DFT results

We ran GGA-PBEsol on Bi₂Sn₂Te₂S₃ (Cm) (remark: doubtful: the gap is so narrow that the bands may be crossed or inverted) and found that its theoretical band gap is 0.14 eV. When Cs₂AsF₅ (I4mm) is calculated with GGA-PBEsol (remark: doubtful), the hole mass (harmonic mean over directions) is 7.534 m_e. When ZnLiBa₄ (P4/mmm) is calculated with HSE, the elastic constant C33 is 17.26 GPa, the elastic constant C44 is 7.95 GPa, the Poisson's ratio (Hill average) is 0.265, the longitudinal speed of sound in a polycrystal is 2.305 km/s, the transverse speed of sound in a polycrystal is 1.304 km/s and the elastic Debye temperature is 118.7 K. We ran r²SCAN on Cd₄SSeTe₂ (I4̄2m) and found that its mean electron mass is 0.10 m_e. We ran N12 on TiVSi (P4/nmm) (-1% uniaxial strain along [100]) and found that its volume is 14.1 Å³/atom. We ran r2SCAN+rVV10 on Pb₂Tl₂S₃ (C2/m) ((001)-plane biaxial strain: +1%) and found that its lattice constant a is 14.07 Å, its lattice constant b is 4.186 Å, its lattice constant c is 6.700 Å, its density is 7.758 g/cm³, its mean distance to the nearest neighbour is 2.783 Å and its shortest distance from Tl to its first shell of neighbours is 2.915 Å. When GaRh₂Mg (Fm3̄m) is calculated with r²SCAN, the density is 8.970 g/cm³, the mean distance to the nearest neighbour is 2.622 Å, the lattice constant a is 6.055 Å and the mean distance from the Ga site to its 8 nearest neighbours is 2.622 Å. We ran DD-RSH-CAM on ZnCaAsF (P4/nmm) and found that its theoretical smallest direct gap is 2.362 eV. We ran HSE03+SOC on Rb₄SSe (P4/mmm) ((001)-plane biaxial strain: +1%, cell clamped out of plane) and found that its theoretical band gap is 2.46 eV. We ran r²SCAN on WHf (Fd3̄m) and found that its lowest optical phonon at the zone centre (negative if imaginary) is 116.1 cm⁻¹. We ran AK13 on ZnCd₂S₂Te (I4̄m2) and found that its mean electron mass is 0.24 m_e. We ran r²SCAN on Ni3CuSn2 (P6/mmm) and found that its volume is 15.9 Å³/atom. We ran LDA on AlBPSb (P3m1) and found that its hole mass (harmonic mean over directions) is 0.279 m_e. We ran r2SCAN+rVV10 on Co₂GeS₄ (I4̄2m) and found that its energy of formation is -0.54 eV/atom. When Pt₅IrNb₂ (I4/mmm) (-1% strain applied along the [100] axis) is calculated with PET-OMat-S (machine-learned potential) (remark: without LO-TO splitting), the top optical phonon is 171 cm-1. We ran HSE on SnV (P6/mmm) (remark: doubtful: it includes the strain energy of another functional's geometry) and found that its energy of formation is -0.14 eV/atom.